Within DFT-LDA, polar orthorhombic (Pca21) HfO2 with Al on 12.5% of the cation sites and Ta on 12.5% of the cation sites (stress-free, one quasi-random Hf24Al4Ta4O64 cell, single domain, axis 1 the long one and 3 along the polarization as counted from fluorite) (remark: not checked against measurements) is found to have a piezoelectric coefficient e33 of -1.52 C/m², a piezoelectric coefficient e31 of -2.34 C/m², a piezoelectric coefficient e32 of -1.52 C/m², a piezoelectric coefficient e15 of -0.32 C/m² and a piezoelectric coefficient e24 of 0.89 C/m².

Within r2SCAN + a Boltzmann size-effect model, Ca₂Pd₃Ge (R-3m) ((11-20) surface orientation, in-plane transport direction orthogonal to [1-10-1], no grain boundaries, purely diffuse surface scattering) (remark: not checked against measurements; its bulk resistivity comes from a calculation that missed its lab check) is found to have an electrical resistivity at T = 295 K for a square cross-section interconnect line with 5 nm width of 67.8 micro-ohm cm, an electrical resistivity at T = 295 K for a square cross-section interconnect line with 10 nm width of 40.4 micro-ohm cm and an electrical resistivity at T = 295 K for a square cross-section interconnect line with 20 nm width of 26.7 micro-ohm cm.

An N atom (bonded to 3 C and Al) of intact adsorbed AlH3(NMe3) on clean (110)-oriented NiAl surface (adsorbed at an areal density of 1.08/nm²) was studied in PBEsol ΔSCF on r2SCAN+rVV10 geometries (remark: not checked against measurements; the hole is probably overscreened in this small cell), where its core-level N 1s binding-energy shift (relative to N bonded to 3 C and Al in gaseous AlH3(NMe3), after adding the adsorbate-free surface's work function) equals -0.34 eV.

Within CCSD(T)//ωB97X-D3(BJ), the gas-phase dissociative electron attachment e⁻ + Sn(OMe)3 → Sn(OMe)2 + OCH3⁻ (remark: not checked against measurements) is found to have a thermochemical onset at 0 K of -0.31 eV.

Within PBEsol on HSE06 geometries, Cu on Zr's site in monoclinic ZrO2 (P21/c) (charge -2, spin 1/2, about C1 symmetry, nucleus: Cu with 4 O at 1.91 to 2.10 Å, part of the defect and with the most spin) (remark: transition-metal guests' couplings missed their lab check; much of the isotropic part may be the PAW potential's error; the orbital term is left out, and may be large) is found to have a Fermi contact contribution to the ⁶³Cu hyperfine coupling of -223 MHz.

Within r2SCAN ΔSCF, a Si_Ga center in zinc blende GaAs (charge +1, atom: Ga with 4 As at 2.44 to 2.49 Å, 4.0 Å from the defect) (remark: such values missed their lab check, which had only other elements; one k-point can split like atoms by about 0.3 eV) is found to have a Ga 2p core-level binding energy shift from the defect-free crystal of 0.28 eV, an initial-state contribution to the Ga 2p core-level shift relative to the perfect crystal of 0.28 eV and a final-state contribution to the Ga 2p core-level shift relative to the perfect crystal of 0.00 eV.

Within r2SCAN with semicore states, an O atom (bonded to 1 In, 1 Ga and 2 Zn at 1.90 to 2.26 Å) in amorphous indium gallium zinc oxide with an atomic ratio of In:Ga:Zn = 1:1:4 (melt-quench model no. 2, without defects) (remark: such values missed their lab check; a learned potential made the glass) is found to have a ¹⁷O C_Q of -3.37 MHz.

Within optB88-vdW//r2SCAN+rVV10, an inhibitor layer of (dimethylamino)trimethylsilane (bound by SiMe3(NMe2) + H* → SiC3H9* + C2H7N) on amorphous InGaZnO₄ with 6.9 OH/nm² (1.16 nm² periodic slab model) (remark: r2SCAN+rVV10 missed its lab check on layers' densities and losses; one patch of a glass that a learned potential made; the slab has a lower form) is found to have a ΔE per molecule added, θ = 0 → 0.9 nm⁻² of -1.11 eV, a ΔE per molecule added, θ = 0.9 → 1.7 nm⁻² of -1.04 eV, a ΔE per molecule added, θ = 1.7 → 2.6 nm⁻² of -1.06 eV, a ΔE per molecule added, θ = 2.6 → 3.4 nm⁻² of -0.59 eV and a ΔE per molecule added, θ = 3.4 → 4.3 nm⁻² of 0.54 eV.

Within PBE0-D3(BJ)//ωB97X-D3(BJ), gaseous Zn(dmae) (name: (2-dimethylaminoethoxo)zinc) (remark: not checked against measurements; the ion is at best metastable) is found to have an adiabatic IP of 6.59 eV.

Within harmonic transition-state theory on RPBE//rev-vdW-DF2, the dissociation of adsorbed AlHF₂ into adsorbed AlHF and F on the Al/Ir-terminated IrAl(110) surface (remark: the saddle has no imaginary mode on a rigid slab) is found to have a log10 of the reaction probability per incident gas molecule at 300 °C of 0.0.

The interstitial-substitutional C-O pair, with O replacing Ir and displaced from the ideal lattice site, in Ir (Fm-3m) (supercell of 108 sites, d(C–O) = 1.25 Å, 3 host neighbors in common, CN(C–Ir) = 3, CN(O–Ir) = 12) was studied in RPBE on rescaled r2SCAN geometries (remark: not checked against measurements; may include binding to the vacancy beside O; the interaction reaches far, so further shells and periodic images may matter), where its binding energy E_b (positive values indicate an attractive interaction) equals 1.041 eV.

H₂ adsorbed on O-precovered Rh(111) with 11.9 O atoms per nm² (periodic surface cell of 1.01 square nanometres) was studied in RPBE//rev-vdW-DF2 (remark: the same calculation in rev-vdW-DF2 missed its lab check on clean surfaces), where its E_ad (negative = bound) equals 0.11 eV.

the dissociation of adsorbed CH₂NH₂ into adsorbed CH₂NH and H on the N/Ti-terminated TiN(100) surface was studied in rev-vdW-DF2 (remark: not checked against measurements), where its ΔE_rxn (species adsorbed separately) equals 0.75 eV.

Within GGA-PBEsol, monoclinic (P21/c) HfO2 with Sc on 6.25% of the cation sites and compensating vacancies on 1.56% of the O sites (clamped to the polar phase's (111) plane at +1% biaxial strain, in its own lowest orientation, one quasi-random Hf30Sc2O63 cell) (remark: not checked against measurements) is found to have an average clamped static dielectric constant of 18.9, an out-of-plane static permittivity at fixed strain, long axis about 55° and twofold axis about 55° from the film normal, with the normal inside the obtuse monoclinic angle of 20.0, an average high-frequency dielectric constant ε_∞ of 5.10, a smallest principal value of ε_r^S (static) of 16.3, an intermediate principal static κ at fixed strain of 19.8 and a maximum principal value of the clamped static dielectric tensor (constant strain) of 20.7.

Within LDA on r2SCAN+rVV10 geometries, a shorted capacitor of wurtzite GaN (0001) between C-ended TiC(111) electrodes (8 cation planes thick, rock-salt TiC strained to fit the film, single domain) (remark: the same calculation in HSE06 missed its lab check; an interface reacted; a band edge is near the Fermi level in r2SCAN+rVV10, so carriers may spill into the film; in GaN, electron barriers came out too high and hole barriers too low) is found to have a Φ_n (P pointing away from the interface) of 0.16 eV, a conduction-band offset from the electrode Fermi level (P toward the interface) of 1.66 eV, a p-type Schottky barrier with polarisation pointing away from the interface of 1.77 eV and a p-type SBH (polarization into the interface) of 0.27 eV.

Within r2SCAN-D4//ωB97X-D3(BJ), gaseous HfI2 (name: hafnium diiodide) (remark: not checked against measurements) is found to have a vertical IE of 7.75 eV, an adiabatic IP of 7.08 eV and an adiabatic electron affinity E_ea of 1.37 eV.